Q: What does r2SCAN with the RPA's correction give for a neutral N vacancy defect (Vac$_{N}$) in MgCr$_2$N$_3$ (P$\bar{3}$m1, No. 164)?
A: The nitrogen vacancy energy E$_{vac}$ with the random-phase approximation (RPA) correction is 0.93 eV.

Q: What does r2SCAN with the RPA's correction give for a neutral N vacancy defect (Vac$_{N}$) in ZrMo$_3$N$_6$ (P6$_3$/mcm, No. 193)?
A: The nitrogen vacancy energy E$_{vac}$ with the random-phase approximation (RPA) correction is 0.13 eV.

Q: What does r2SCAN with the RPA's correction give for a neutral N vacancy defect (Vac$_{N}$) in CaBe$_2$N$_2$ (I4/mcm, No. 140)?
A: The nitrogen vacancy energy E$_{vac}$ with the random-phase approximation (RPA) correction is 4.76 eV.